BaSr2MgSi2O8 [P-3m1], hydrogen in an interstitial position (H_i), in the growth regime where the defect forms most readily / r2SCAN with HSE06 band edges / formation energy E_f of the defect with charge +1 for a Fermi level at the top of the valence band: -2.18 eV / formation energy E_f of the defect with charge -1 for a Fermi level at the top of the valence band: 6.71 eV
(221) SrAlB3O7 surface [Cmme], terminated by half a layer of O, with half a layer of O and BO beneath, from the bulk band edges / r2SCAN meta-GGA / ionization energy: 7.75 eV
(0001) ZrIrSn surface [P-62m], Ir2Sn3-terminated, with Zr3Ir beneath / r2SCAN meta-GGA / electron work function: 4.62 eV
Zn2TeSe [P3m1], N on Te's site, in the growth that favours it most / r2SCAN+rVV10 with HSE06 band edges / formation energy E_f of the defect with charge 0 for a Fermi level at the top of the valence band: 2.06 eV / formation energy E_f of the defect with charge -1 for a Fermi level at the top of the valence band: 2.14 eV